Calculated properties

Compound, Symmetry, Case, Theory, Result
SnCa3Se4, "Pm-3m, #221", -, DFT (PBEsol), average volume per atom 26 Å3/atom
Pd3Pt2NiGe3, Pm, "Ir substituting for Pt (4-fold site), 1 in 8", r2SCAN+SOC, electronic DOS in a window of about ±0.4 eV centered on the Fermi energy 0.296 states/eV per atom
Ti2NbSi6, C222, -, BEEF-vdW, electronic DOS in a window of about ±0.2 eV centered on the Fermi energy 0.311 states/eV per atom
FeRuZrSc, "F-43m, #216", -, DFT (PBEsol), bulk elastic modulus 167 GPa
Sn4Au2Pd, "C2/m, #12", "(010)-oriented surface, 4.2 Å thin film", r2SCAN meta-GGA, E_vac − E_F 4.7 eV
Ag9Zn2Al, P4/mmm, "neutral Ag vacancy (site 3 of 4), 24-atom cell", r2SCAN meta-GGA, average outward relaxation of the first-neighbor shell around the defect -0.051 Å; largest host-atom relaxation distance 0.084 Å
InPt4, -, "(100) slab, around 9 Å thick, {310} surface in the parent cubic setting, substitutional Pd on the outermost Pt sites", r2SCAN meta-GGA, theoretical bandgap energy 0.0 eV
MoWC, "P-3m1, #164", -, r2SCAN meta-GGA, average volume per atom 13 Å3/atom